MoPt9In2 (P4/mmm), neutral vacancy on the platinum sublattice (site 3 of 4), 24-atom cell by HSE06 hybrid DFT → density of states within about 0.4 eV of the Fermi energy 0.431 states/eV per atom
SnZrNb2S8 (P3m1), substitutional copper impurity at the tin site, 1 in 4 by r2SCAN+rVV10+SOC → density of states within about 0.4 eV of the Fermi energy 0.405 states/eV per atom
Zr2PdGe2 (P4/mbm) by HSE06 hybrid DFT → density of states within about 0.4 eV of the Fermi energy 0.332 states/eV per atom
ordered Ga3.5Al0.5N3As (P3m1) by GGA-PBEsol → density of states within about 0.4 eV of the Fermi energy 0.144 states/eV per atom
Zr3W3Al2C4 (P3m1), neutral W-on-Zr antisite (site 3 of 3), 48-atom cell by r2SCAN-L → density of states within about 0.4 eV of the Fermi energy 0.435 states/eV per atom
HfNb5C3N3 (P3m1) by AM05 → density of states within about 0.4 eV of the Fermi energy 0.341 states/eV per atom
Y2Ni3Cu (P63/mmc), neutral antisite copper on the yttrium sublattice, 36-atom cell by r2SCAN+rVV10 → density of states within about 0.4 eV of the Fermi energy 0.583 states/eV per atom
Sn4Ge3 (P1), neutral Ge vacancy (site 1 of 6), 28-atom cell by HISS (remark: doubtful: a label or description may not fit the structure that was computed) → density of states within about 0.4 eV of the Fermi energy 0.185 states/eV per atom
Fe3Co (Cmmm), neutral vacancy on the iron sublattice (site 1 of 3), 32-atom cell by GGA-PBEsol → density of states within about 0.4 eV of the Fermi energy 0.823 states/eV per atom, spin polarization near the Fermi level -1.20 %, total magnetization of the cell 69.68 Bohr magnetons, largest local spin magnetic moment μ_spin 2.586 Bohr magnetons
La5Ti2O12 (C2/m), neutral vacancy on the lanthanum sublattice (site 2 of 3), 38-atom cell by AM05 → density of states within about 0.4 eV of the Fermi energy 0.911 states/eV per atom
Y8P3S4 (C2/m), neutral H interstitial, 30-atom cell by HSE06 hybrid DFT → density of states within about 0.4 eV of the Fermi energy 0.298 states/eV per atom
Nb2MoSe4Te2 (P3m1) by DFT-LDA → density of states within about 0.4 eV of the Fermi energy 0.673 states/eV per atom
VMo7 (R-3m), substitutional niobium impurity at the vanadium site, 1 in 4 by r2SCAN+SOC → density of states within about 0.4 eV of the Fermi energy 0.522 states/eV per atom
Hf3Rh2Al3 (P-62m), In substituting for Al, 1 in 9 by optB88-vdW → density of states within about 0.4 eV of the Fermi energy 0.506 states/eV per atom
Cu3Au-type PtCu3, substitutional calcium impurity at the platinum site, 1 in 8 by HSE06 hybrid DFT → density of states within about 0.4 eV of the Fermi energy 0.222 states/eV per atom
HfCrCo (Amm2), neutral vacancy on the chromium sublattice (next to 2 Co, 4 Cr and 6 Hf), 36-atom cell by r2SCAN+rVV10 → density of states within about 0.4 eV of the Fermi energy 1.054 states/eV per atom
Zr5Ag (P4/mmm) by GGA-PBEsol → density of states within about 0.4 eV of the Fermi energy 1.050 states/eV per atom
Y3Zn2Ga (P4/mmm) by r2SCAN meta-GGA → density of states within about 0.4 eV of the Fermi energy 0.682 states/eV per atom
Ta4MoSi3C8 (P3m1), neutral vacancy on the silicon sublattice (site 2 of 3), 48-atom cell by HSE06 hybrid DFT → density of states within about 0.4 eV of the Fermi energy 0.287 states/eV per atom
Y4Ru3Rh (P4/mmm), substitutional cobalt impurity at the ruthenium site (site 2 of 3), 1 in 12 by r2SCAN meta-GGA → density of states within about 0.4 eV of the Fermi energy 0.623 states/eV per atom
Cu6SnO8 (Fm-3m), neutral interstitial oxygen, 30-atom cell by MS-B86bl → density of states within about 0.4 eV of the Fermi energy 0.525 states/eV per atom
ordered Zr0.5Ti0.5Se2 (P2/m), substitutional zinc impurity at the titanium site, 1 in 4 by r2SCAN+rVV10 → density of states within about 0.4 eV of the Fermi energy 0.351 states/eV per atom
PdCuAl2 (Fm-3m), substitutional cobalt impurity at the palladium site, 1 in 8 by HSE06 hybrid DFT → density of states within about 0.4 eV of the Fermi energy 0.186 states/eV per atom
W3Au (Pm-3n) by GGA-PBEsol → density of states within about 0.4 eV of the Fermi energy 0.687 states/eV per atom